DFT results

Within PET-OMat-S (machine-learned potential), Na2ScSbTe4 [P2/m] (remark: without LO-TO splitting) is found to have a highest phonon wavenumber at q = 0 (without LO–TO splitting) of 210 cm^-1.

Hg4Mg3Se2Te5 [R3m, #160] (P = 4 GPa) was studied in PET-MAD-S 1.6 (machine-learned potential), where its V/N equals 30.1 Å3/atom.

Within PBEsol, CoFe3Ni4Pt4 [Pmm2, #25] is found to have a heat of formation of -0.15 eV per atom.

Within MACE-MPA-0 (machine-learned potential), Ga2In2N7Sc3 [R3m, #160] is found to have a min. optical phonon freq. at Γ (imag. as negative) of 52.14 cm^-1.